First-principles data

formula  experiment  functional  remark  result
niobium pentoxide (001) [C2/c]/boron nitride (0001) [P63/mmc] interface  -  r2SCAN+rVV10 with HSE06 band edges  -  valence-band edge of Nb2O5 above that of BN -2.18 eV; conduction-band edge of Nb2O5 above that of BN -3.59 eV
I-43d Bi4Si3O12(100) on P41212 SiO2(001)  -  r2SCAN+rVV10 with HSE06 band edges  -  valence-band edge of Bi4Si3O12 above that of SiO2 1.96 eV
aluminum arsenide (110) [F-43m]/zinc silicon arsenide (110) [I-42d] interface, coincidence cell 3  -  r2SCAN+rVV10 with HSE06 band edges  this method missed its lab check  valence-band edge of AlAs above that of ZnSiAs2 -0.35 eV; conduction-band edge of AlAs above that of ZnSiAs2 -0.06 eV
titanium dioxide (100) [P42/mnm]/Mg2NF(001) [I41/amd] interface  -  r2SCAN+rVV10 with HSE06 band edges  -  valence-band edge of TiO2 above that of Mg2NF -1.63 eV; conduction-band edge of TiO2 above that of Mg2NF -1.92 eV
tantalum pentoxide (100) [C2/c]/magnesium fluoride (110) [P42/mnm] interface  -  r2SCAN+rVV10 with HSE06 band edges  -  valence-band edge of Ta2O5 above that of MgF2 2.28 eV; conduction-band edge of Ta2O5 above that of MgF2 -2.67 eV
I-42d CdSnP2(100) on F-43m CuI(100), fit 2  -  r2SCAN+rVV10  not checked against measurements  valence-band edge of CdSnP2 above that of CuI -0.23 eV; conduction-band edge of CdSnP2 above that of CuI -0.93 eV
F-43m InP(111)A on F-43m GaAs(111)B, fit 3  the interface of InP with GaAs: conduction band offset 0.43 eV (in size)  r2SCAN+rVV10 with HSE06 band edges  not checked against measurements  valence-band edge of InP above that of GaAs -0.31 eV; conduction-band edge of InP above that of GaAs -0.24 eV
Mg2NF(101) [I41/amd]/ruthenium diarsenide (001) [Pnnm] interface  -  r2SCAN+rVV10 with HSE06 band edges  -  valence-band edge of Mg2NF above that of RuAs2 -1.45 eV; conduction-band edge of Mg2NF above that of RuAs2 1.22 eV
Fm-3m NiO(100) on I-4 ZnAl2Te4(100)  -  r2SCAN+rVV10 with HSE06 band edges  -  valence-band edge of NiO above that of ZnAl2Te4 0.31 eV; conduction-band edge of NiO above that of ZnAl2Te4 2.74 eV
P42/mnm MgF2(110) on Pm-3m SrTiO3(100)  -  r2SCAN+rVV10 with HSE06 band edges  -  valence-band edge of MgF2 above that of SrTiO3 -3.35 eV; conduction-band edge of MgF2 above that of SrTiO3 2.95 eV
boron nitride (0001) [P63/mmc]/Y6WO12(10-11) [R-3] interface  -  r2SCAN+rVV10 with HSE06 band edges  -  valence-band edge of BN above that of Y6WO12 1.80 eV; conduction-band edge of BN above that of Y6WO12 2.90 eV
silicon carbide (100) [F-43m]/nickel oxide (100) [Fm-3m] interface  -  r2SCAN+rVV10 with HSE06 band edges  -  valence-band edge of SiC above that of NiO 1.24 eV; conduction-band edge of SiC above that of NiO -1.17 eV